crystal & space group & system & functional & remark & result & experimental value \\
\hline
a free-standing (111) film of 8 cation layers cut from polar orthorhombic (Pca21) Hf0.5Zr0.5O2 & - & polar axis c, Hf and Zr in alternate planes, with 4 H2O taken up on each face and 1 × (H⁺ taken off on the positive face and H⁺ added on the negative face) per 45 Å² cell & PBEsol on r2SCAN+rVV10 geometries & not checked against measurements & surface energy (mean of both faces, relative to the crystal and free H2O at 0 K) -0.4 J/m2; energy relative to the bulk monoclinic (P21/c) phase and free H2O at 0 K -15.1 meV per cation; energy of the crystal that it was cut from relative to the bulk monoclinic (P21/c) phase 55.2 meV per cation; energy change from the bare film (per cell, taking up H2O, negative if favorable) -10.403 eV & - \\
m-HfO₂ (011) slab in vacuum (P21/c, 8 cation layers) & - & at -3% biaxial strain, bare & LDA on r2SCAN+rVV10 geometries & not checked against measurements & surface energy (mean of both faces, relative to the equally strained crystal) 1.9 J/m2; energy relative to the bulk monoclinic (P21/c) phase without strain 554.3 meV per cation; energy of the equally strained crystal that it was cut from relative to the bulk monoclinic (P21/c) phase without strain 36.2 meV per cation; magnitude of the difference between its faces' vacuum levels 0.00 eV & - \\
cubic Cu (copper) & Fm-3m & (5 5 3) slab, unreconstructed, vicinal to (111) & LDA on rescaled PBEsol geometries & not checked against measurements & surface energy 2.0 J/m2 & Cu (Fm-3m): mean surface energy = 1.725 J/m² (crystal-vapor) \\
freestanding (112)-oriented tetragonal ZrO₂ (P42/nmc) thin film with a thickness of 12 cation layers & - & indexed on a 3.6 × 3.6 × 5.2 Å cell, bare & r2SCAN on r2SCAN+rVV10 geometries & not checked against measurements & surface energy (mean of both faces) 1.7 J/m2; energy relative to the bulk monoclinic (P21/c) phase 398.3 meV per cation; energy of the crystal that it was cut from relative to the bulk monoclinic (P21/c) phase 79.8 meV per cation; magnitude of the difference between its faces' vacuum levels 0.00 eV & - \\
cubic RuAl (ruthenium aluminide) & Pm-3m & (3 -1 1)-oriented surface, unreconstructed, vicinal to Al-ended (100), lowest-energy edge termination in PBEsol at midway chemical potentials, whose least coordinated atom is Al with 6 neighbours, stoichiometric & r2SCAN+rVV10 on rescaled PBEsol geometries & not checked against measurements & surface energy (chemical potentials midway between the pure elements' limits) 2.2 J/m2 & - \\
orthorhombic NiSi (nickel monosilicide) & Pnma & (0 1 1) slab, outer planes as cut: Ni2/Ni2/Si2/Si2 at depths of 0.0/0.4/1.1/2.1 Å, axes: 5.2 × 3.4 × 5.6 Å & RPBE//rev-vdW-DF2 & not checked against measurements & surface energy (at mid-range chemical potentials) 2.3 J/m2 & - \\
orthorhombic HfSi (hafnium monosilicide) & Pnma & (0 1 1) slab, outer planes as cut: Si2/Si2/Hf2/Hf2 at depths of 0.0/0.7/1.5/2.2 Å, axes: 6.9 × 3.8 × 5.2 Å & r2SCAN+rVV10//rev-vdW-DF2 & not checked against measurements & surface energy (at mid-range chemical potentials) 2.4 J/m2 & - \\
unsupported ultrathin film of alpha-phase Al₂O₃ (corundum, R-3c) consisting of 6 cation layers parallel to (11-20) & - & indexed on a 4.8 × 4.8 × 13.0 Å cell, with 4 H2O taken up on each face per 36 Å² cell & one-shot HSE06 on r2SCAN+rVV10 orbitals and geometries & the same calculation in r2SCAN+rVV10 missed its lab check & surface energy (mean of both faces, relative to the crystal and free H2O at 0 K) -0.2 J/m2; energy change from the bare film (per H2O taken up, negative if favorable) -1.318 eV & - \\
free-standing (0001) film of 4 cation layers cut from hexagonal (P-3m1) La2O3 & - & indexed on a 3.9 × 3.9 × 6.1 Å cell, in-plane lattice relaxed, with areas as cut, bare & r2SCAN on r2SCAN+rVV10 geometries & not checked against measurements & surface energy (mean of both faces) 0.7 J/m2; energy relative to the bulk hexagonal (P-3m1) phase 309.9 meV per cation; magnitude of the difference between its faces' vacuum levels 0.01 eV & - \\
cubic NiAl (nickel monoaluminide) & Pm-3m & (5 5 -1)-oriented surface, unreconstructed, vicinal to (110), lowest-energy edge termination in PBEsol at midway chemical potentials, whose least coordinated atom is Al with 7 neighbours, with 0.5 more Al atoms per period than the crystal and its terraces would have & RPBE on rescaled PBEsol geometries & not checked against measurements & surface energy (chemical potentials midway between the pure elements' limits) 1.5 J/m2 & - \\
TiSi & Pnma & (111) surface, outer planes as cut: Si/Ti/Si/Si at depths of 0.0/0.1/0.8/1.1 Å, axes: 6.5 × 3.6 × 5.0 Å & RPBE//rev-vdW-DF2 & not checked against measurements & surface energy (at mid-range chemical potentials) 2.0 J/m2 & - \\
free-standing brookite TiO₂ nanosheet with (001) faces and 6 cation layers & - & indexed on a 9.2 × 5.4 × 5.1 Å cell, with 1 NH3 taken up on each face per 50 Å² cell & LDA on r2SCAN+rVV10 geometries & not checked against measurements & surface energy (mean of both faces, relative to the crystal and free NH3 at 0 K) 0.8 J/m2; energy change from the bare film (per NH3 taken up, negative if favorable) -1.488 eV & - \\